## monoclinic RbGeVSe<sub>3</sub> in P2<sub>1</sub>/m
r2SCAN + spin-orbit coupling results
μ₀M_spin: 0.15 T

## EuHBr in P4/nmm
r2SCAN + spin-orbit coupling results
μ₀M_spin: 1.31 T